DFT results

Q: What does rMS-RPBEl give for Ti2PdNi3Al2 (space group No. 156) (+2% uniaxial deformation along [1-100])?
A: The density of states within about 0.2 eV of the Fermi level is 0.682 states/eV per atom.

Task: estimate the PET-OMat-S (machine-learned potential) result for Ti3C (space group No. 62).
Answer: shear modulus (Hill average) 69.81 GPa, Young's modulus (Hill average) 179.7 GPa, Poisson's ratio (Hill average) 0.287, longitudinal speed of sound in a polycrystal 6.944 km/s, transverse speed of sound in a polycrystal 3.796 km/s and elastic Debye temperature 531.5 K

Q: What does r2SCAN give for NbMo8 (space group No. 139)?
A: The volume is 15.9 Å³ per atom.

Q: What does vdW-DF-cx give for FeI3 (space group No. 148) (using the RuI3 cell parameters)?
A: The density of states within about 0.2 eV of the Fermi level is 1.461 states/eV per atom, the spin polarisation near the Fermi level is -20.61 % and the largest spin moment on one atom is 3.382 μB.